First-principles data

Calculations on the NbSi2/H-terminated diamond (111) interface with r2SCAN with HSE06 band edges (remark: this method failed its lab check) yield an n-type Schottky barrier of 4.67 eV and a p-type Schottky barrier of 0.62 eV.
With r2SCAN with HSE06 band edges, we obtain for LaSe on 4H-SiC(000-1) (remark: this method failed its lab check) an n-type Schottky barrier of 2.88 eV and a p-type Schottky barrier of 0.26 eV.
Calculations on the Ga/ZnS (110) interface with r2SCAN with HSE06 band edges (remark: this method failed a lab check: a barrier's change between two contacts on one III–V crystal; this method failed a lab check: a barrier's change between two nitrides or other such compounds on Si or Ge) yield an n-type Schottky barrier of 1.00 eV and a p-type Schottky barrier of 2.36 eV.
Calculations on the ScPd2Ga/4H-SiC (000-1) interface with r2SCAN with HSE06 band edges (remark: this method failed its lab check) yield an n-type Schottky barrier of 1.81 eV and a p-type Schottky barrier of 1.32 eV.
With r2SCAN with HSE06 band edges, we obtain for the NbNi3/4H-SiC (000-1) interface (remark: this method failed its lab check) an n-type Schottky barrier of 1.30 eV and a p-type Schottky barrier of 1.83 eV.
Calculations on a NbAs2 (001) contact on Y3TaO7 (110) with r2SCAN+rVV10 with HSE06 band edges (remark: this method failed a lab check: a barrier's change between two metals on one substrate) yield an n-type Schottky barrier of 1.18 eV and a p-type Schottky barrier of 3.88 eV.
Calculations on NbC on AlGaAs2(001) with r2SCAN with HSE06 band edges (remark: this method failed a lab check: a barrier's change between two contacts on one III–V crystal; this method failed a lab check: a barrier's change between two nitrides or other such compounds on Si or Ge) yield an n-type Schottky barrier of 0.68 eV and a p-type Schottky barrier of 1.06 eV.
Calculations on an AuSn (10-10) contact on InGaO3 (0001) with r2SCAN+rVV10 with HSE06 band edges (remark: this method failed a lab check: a barrier's change between two metals on one substrate) yield an n-type Schottky barrier of -0.18 eV and a p-type Schottky barrier of 3.48 eV.